DFT results

RPBE gives Pd$_3$Na$_2$Se$_4$ (No. 70) an electron band mass of 0.58 m0.

optB88-vdW gives a nanosheet of In$_2$SeS (under an in-plane biaxial strain of +1.5%) an electron band mass of 0.20 m0.

GLLB-SC predicts that PbZnSe2 (P3m1) has an electron band mass of 0.43 m0.

DFT-PBEsol gives Cs2LiGaCl6 (Fm-3m) an electron band mass of 0.48 m0.

DFT (LDA) predicts that Pb2ZrTiO6 (P4mm) has an electron band mass of 0.82 m0.

DFT-PBEsol gives GeSi$_3$ (No. 8) (remark: doubtful) an electron band mass of 0.29 m0.

r2SCAN+rVV10 gives Sn3GeSe4 (Pm) an electron band mass of 0.28 m0.

DFT-PBEsol gives Ag$_3$AsSe$_3$ (No. 161) (+2.25% biaxial strain parallel to (0001)) (remark: doubtful: the gap is so narrow that the bands may be inverted) an electron band mass of 0.20 m0.

DFT-PBEsol predicts that In$_2$GeSiO$_7$ (No. 8) has an electron band mass of 0.29 m0.

DFT-PBE predicts that a sheet of Bi2S3 (on the lattice of Bi2Se3) has an electron band mass of 0.15 m0.

mBJ gives lutetium niobate (No. 65) an electron band mass of 1.07 m0.

DFT-PBEsol predicts that SiSnGe$_2$O$_8$ (No. 10) has an electron band mass of 0.26 m0.